Computed values

* LaIr2B2N (space group I4/mmm), -0.8% uniaxial strain along [001]: PBEsol density of states within about 0.2 eV of the Fermi energy 0.180 states/eV per atom, strain energy 0.626 meV/atom, uniaxial stress (+ tensile, − compressive) -1.938 GPa
* CdHgZn2S4 (space group I-42m), on the lattice of MgHgZn2S4: r2SCAN lowest Γ-point phonon frequency excluding acoustic modes (imaginary reported as negative) 46.79 cm^-1, mean high-frequency relative permittivity 6.141, mean long-wavelength refractive index 2.478
* MgInAlTe4 (space group I-4): WC (remark: doubtful: it includes the strain energy of another functional's geometry) heat of formation -0.48 eV atom⁻¹
* Cs3SeO4H (space group P-43m): r2SCAN (remark: without LO-TO splitting) highest phonon wavenumber at q = 0 (without LO–TO splitting) 842 cm^-1
* LaAgN (space group P4/nmm): r2SCAN density of states within about 0.2 eV of the Fermi energy 0.179 states/eV per atom, unscreened plasma energy averaged over polarisation directions 3.686 eV, bare in-plane plasma frequency ωp,ab 3.960 eV, Drude ħω_p (c-axis component) 3.064 eV, (ρλ)_avg over directions 28.50 10⁻¹⁶ Ω m², product of resistivity and electron mean free path in the ab plane 25.36 10⁻¹⁶ Ω m²
* InGa2 (space group Fd-3m): HSE06 density of states within about 0.2 eV of the Fermi energy 0.365 states/eV per atom
* ZnAl2GeO6 (space group R3): HLE17 calculated smallest direct gap 4.432 eV
* Ag3Tl2BiO6 (space group C2/m): MACE-MPA-0 (machine-learned potential) heat of formation -0.73 eV atom⁻¹